Simulation summary

At the r2SCAN with HSE06 band edges level, the V_Sm defect in Sr2SmSbO6 in P2_1/c, monoclinic (remark: 4f levels left out) shows a transition level ε(3+/1+) measured from the VBM of 1.08 eV, a transition level ε(3+/1+) measured down from the CBM of 4.55 eV, a transition level ε(1+/0) measured from the VBM of 1.26 eV, a transition level ε(1+/0) measured down from the CBM of 4.37 eV, a transition level ε(2-/3-) measured from the VBM of 1.78 eV and a transition level ε(2-/3-) measured down from the CBM of 3.85 eV.
At the hybrid DFT (HSE06) level, the N_i–Sc_Al pair in 2H-aluminum nitride shows an E_bind (energy released on pairing) for Sc_Al[0] + N_i[2+] → (Sc_Al-N_i)[2+] of 0.14 eV, an E_bind (energy released on pairing) for Sc_Al[0] + N_i[1+] → (Sc_Al-N_i)[1+] of 0.10 eV, an E_bind (energy released on pairing) for Sc_Al[0] + N_i[0] → (Sc_Al-N_i)[0] of 0.57 eV, an E_bind (energy released on pairing) for Sc_Al[0] + N_i[1-] → (Sc_Al-N_i)[1-] of 0.68 eV and an E_bind (energy released on pairing) for Sc_Al[0] + N_i[3-] → (Sc_Al-N_i)[3-] of 0.87 eV.
At the r2SCAN+rVV10 level, AgAuI2Cl2 in C2/c, monoclinic shows a theoretical Eg (1L) of 0.93 eV, a theoretical Eg,dir (monolayer) of 0.95 eV and a theoretical Eg (monolayer, with SOC) of 0.94 eV.
At the r2SCAN+U level, the (001) SrCo2(AsO4)2 surface in P-1, triclinic (terminated by Sr over 2 O) shows a surface energy per unit area of 0.74 J m-2.
According to r2SCAN+rVV10, a random alloy of W0.641Hf0.359S2 in R3m (remark: The semilocal gap was 0.06 eV narrower at other k-points than at the end members' valleys, so the gap is too wide by about that) has a ΔE_mix of 80.6 meV/atom, a mixing enthalpy interaction parameter of 1.051 eV per shared site, a ρ_calc of 7.05 g cm⁻³ and an excess volume over the linear Vegard interpolation between end members of -1.1 %.
According to DFT (r2SCAN), the (001) CaP4O11 surface in P2_1/c, monoclinic (terminated by half a plane of O over half a plane of O and 2 O, from the bulk band edges) has a CBM depth below vacuum of 2.63 eV.
At the DFT (r2SCAN) level, the (010) Dy2Al3Si2 surface in C2/m, monoclinic (terminated by Dy2Al3Si2 over Dy2Al3Si2) shows a surface energy per unit area of 1.36 J m-2.
According to DFT (r2SCAN), the (10-11) surface of Zr5Sn2C3 in R-3m (ending in Sn over Zr, Zr, C, C and Zr) has a WF of 3.76 eV.
According to r2SCAN with HSE06 band edges, the Ge_Cu defect in AgCuGeSe3 in Cc, monoclinic (remark: further charges may be stable) has a transition level ε(1+/0) measured from the VBM of 0.44 eV and a transition level ε(1+/0) measured down from the CBM of 0.01 eV.
According to DFT (r2SCAN), the (010) palladium dioxide surface in Pnnm, orthorhombic (terminated by half a plane of O over Pd, 2 O and Pd) has a surface relaxation Δz of the outer O atoms (relative to the slab center, outward positive) of -0.04 Å.
At the r2SCAN+rVV10 with HSE06 band edges level, Sn vacancy in Ag2HgSnS4 in I-42m (remark: further charges may be stable) shows a transition level ε(2+/0) measured from the VBM of 0.58 eV and a transition level ε(2+/0) measured down from the CBM of 0.37 eV.
At the r2SCAN+rVV10 level, the (010) WMoS4 surface in Amm2, orthorhombic (terminated by 2 S over WMo) shows a surface relaxation Δz of the outer S atoms (relative to the slab center, outward positive) of 0.00 Å.